DFT results

crystal & system & method & restoring force on the SiBr group at t = 9.43 fs [eV/Å] & restoring force on the SiBr group at t = 19.32 fs [eV/Å] & restoring force on the SiBr group at t = 29.53 fs [eV/Å] & restoring force on the SiBr group at t = 40.14 fs [eV/Å] & restoring force on the SiBr group at t = 53.14 fs [eV/Å] & restoring force on the SiBr group at t = 64.96 fs [eV/Å] \\
\hline
Br/Si(100) at a coverage of 5.1 nm⁻² (substrate initially bare with p(2×2) buckled dimers) & recoil ejection of SiBr from the surface, individual trajectory after a 17.2 eV surface-normal kick toward the vacuum on SiBr as a whole, linked to the slab by 3 Si–Si bonds, its Si located 2.10 Å below the uppermost atom, 1.18 nm² cell at 0 K & r²SCAN molecular dynamics & 3.37 & 4.55 & 3.79 & 1.93 & 1.58 & 1.29 \\